Fe<sub>2</sub>Pt [Pnma, #62]; r²SCAN; m(Pt) 0.38 μB
CsCu<sub>2</sub>MoBr<sub>8</sub> [C2/m, #12]; r2SCAN+U+rVV10; m(Cu) -0.46 μB; m(Mo) 2.21 μB
Cu<sub>6</sub>OF<sub>11</sub> [P1, #1]; r²SCAN; m(O) 0.33 μB
CeSeBr [P2<sub>1</sub>/c, #14]; r2SCAN+rVV10; m(Ce) 1.00 μB